DFT results

Crystal; Space group; Case; Functional; p-type Seebeck coefficient S (p = 10²¹ cm⁻³, T = 600 K, τ⁻¹ ∝ DOS) [μV K⁻¹]
OsTe2; Pa-3; temperature: 600, bands: hse06, doping: 21; Boltzmann transport with scattering in proportion to the density of states (r²SCAN's bands fitted to HSE06's, without spin-orbit coupling); 139
CdMgCs₂Br₆; Fm-3m, cubic; temperature: 600, bands: hse06, doping: 21; Boltzmann transport with scattering in proportion to the density of states (r²SCAN's bands fitted to HSE06's, with spin-orbit coupling); 73
β-Li₃N; -; temperature: 600, bands: hse06, doping: 21; Boltzmann transport with scattering in proportion to the density of states (r²SCAN's bands fitted to HSE06's, with spin-orbit coupling); 111
Na₃P; Pmmn, orthorhombic; temperature: 600, bands: hse06, doping: 21; Boltzmann transport with scattering in proportion to the density of states (r²SCAN's bands fitted to HSE06's, with spin-orbit coupling); 131